Calculated properties

CsCo2PdCl8 (R-3) was studied in r2SCAN+U+rVV10 shifted to the HSE06 gap, where its n∞ equals 2.12, its high-frequency dielectric constant equals 4.48, its 589 nm refractive index equals 2.19, its static electronic birefringence equals 0.122, its Δn(589 nm) equals 0.379 and its energy at which direct absorption first reaches 1 per micrometre equals 1.48 eV.
La2Pd3Ag (Pnma) was studied in r2SCAN, where its worst-axis resistivity scaling figure of merit ρ0 × λ equals 40.5 ×10⁻¹⁶ Ω m².
Within r2SCAN+U, MnSc2TiO6 (R3) is found to have a distance between the nearest titanium and oxygen atoms of 1.91 Å, a distance between the nearest scandium and oxygen atoms of 2.04 Å and a distance between the nearest manganese and oxygen atoms of 2.08 Å.
Within r2SCAN+U+rVV10, Cs2MgMnBr6 (R-3m) is found to have an avg. Bader charge (Cs) of 0.86 e, an avg. Bader charge (Mg) of 1.72 e, an avg. Bader charge (Mn) of 1.36 e and an avg. Bader charge (Br) of -0.80 e.
Ba2S3 (I4_1md) was studied in r2SCAN+rVV10 shifted to the HSE06 gap, where its n∞ equals 2.20, its high-frequency dielectric constant equals 4.86, its 589 nm refractive index equals 2.30, its static electronic birefringence equals 0.082, its Δn(589 nm) equals 0.091 and its energy at which direct absorption first reaches 1 per micrometre equals 2.60 eV.
Within r2SCAN, Zr3Rh2Au3 (P-62m) is found to have a reflectance dip wavelength of 550 nm and a R at the reflectance dip of 41 %.
Sr2ZnSbAs (Cmc2_1) was studied in r2SCAN+rVV10, where its computed band gap equals 0.48 eV.
Fe3Ru (P4/mmm) was studied in r2SCAN, where its magnetic moment equals 2.21 Bohr magnetons per atom.